Task: estimate the r2SCAN+rVV10 result for a surface Pt atom (bonded to 9 Pt, and to Ga of the adsorbate; level with the adsorbate-free surface's top heavy atom; one of 3 alike) beside reacted GaEt3 (split into C2H5Ga (on Pt) and 2 × C2H5 (on Pt)) on uncovered (111) face of platinum (0.94 nm⁻² coverage) (remark: other products may be lower).
Answer: shortest bond length Pt-Pt 2.74 Å, longest bond length Pt-Pt 2.86 Å and bond length Pt-Ga (to the adsorbate) 2.48 Å